Calculated properties

[r2SCAN+rVV10] Sr8CaP6 (R-3): shear modulus = 19.5 GPa, Young's modulus = 50.5 GPa, Poisson ratio = 0.30, density = 3.45 g/cm³, hydrostatic bulk modulus = 38.5 GPa, universal anisotropy index = 2.5